Mg2CdZnS4 (P1)
functional: DFT-HSE06
volume: 22.6 Å³/atom